DFT results

DFT-r2SCAN predicts that tetragonal Ta3W2Co (space group P4/mmm, no. 123) (in the Ta3W2Mo lattice) has a density of electronic states g(E) within roughly 0.2 eV on either side of the Fermi level of 0.771 states/eV per atom.
DFT-r2SCAN gives wurtzite-stannite Ag2ZnSiS4 (+2% biaxial (001) strain at constant perpendicular cell length) a softest optical mode frequency at q = 0 (negative if unstable) of 35.80 1/cm, a one-third of the trace of the high-frequency dielectric tensor of 5.716 and a static refractive index n(0) averaged over directions of 2.391.
PBEsol+DMFT gives hexagonal NbRu3Co2 (space group P-6m2, no. 187) a theoretical energy gap of 0.00 eV.
DFT-HSE06 predicts that trigonal In2BNAs2 (space group P3m1, no. 156) has an atomic volume of 18.9 Å^3/atom.
optB86b-vdW gives ThCr2Si2-type BaRh2As2 (space group I4/mmm, no. 139) an atomic volume of 21.1 Å^3/atom.
rVV10 predicts that trigonal ordered PtS1.5Te0.5 (space group P3m1, no. 156) ((0001)-plane biaxial strain: +1.5%) has a theoretical energy gap of 0.00 eV.
DFT-HSE06 gives tetragonal Si7C (space group I-42m, no. 121) (at 2.5 GPa) a theoretical energy gap of 0.96 eV.
LAK predicts that orthorhombic VMo (space group Cmmm, no. 65) (in the VAl lattice) has a density of electronic states g(E) within roughly 0.2 eV on either side of the Fermi level of 1.170 states/eV per atom and a mean magnitude of the group velocity on the Fermi surface of 4.046 10⁵ m/s.
rSCAN predicts that tetragonal In2AlGaS4 (space group I-42m, no. 121) has a theoretical Eg (direct) of 0.346 eV.
DFT-PBEsol predicts that orthorhombic RaAlInTe4 (space group I222, no. 23) (+2.4% uniaxial deformation along [100]) has a theoretical energy gap of 1.14 eV.
MS0 predicts that rhombohedral BSiAsN4 (space group R3, no. 146) has an atomic volume of 12.9 Å^3/atom.
DFT-HSE06 predicts that TiGe (space group P4/mmm) has a theoretical energy gap of 0.00 eV.
DFT-PBEsol predicts that monoclinic Ti2NbC (space group C2/m, no. 12) (remark: without LO-TO splitting) has a highest phonon wavenumber at q = 0 (without LO–TO splitting) of 659 1/cm.
DFT (LDA) predicts that tetragonal CoMn3Ni4 (space group P4/mmm, no. 123) (+2.4% uniaxial deformation along [110]) (remark: not the ground state) has a density of electronic states g(E) within roughly 0.2 eV on either side of the Fermi level of 1.529 states/eV per atom, a spin polarization around the Fermi energy of 1.64 % and a highest spin moment of any atom of 1.648 μ_B.
PET-MAD-S 1.6 (machine-learned potential) predicts that AgZn2InO4 (space group I-42m) (-3% uniaxial strain along [110]) has an atomic volume of 13.6 Å^3/atom.
DFT-PBEsol gives trigonal Ag2ZrF6 (space group P-31m, no. 162) an E_form of -2.46 eV atom⁻¹.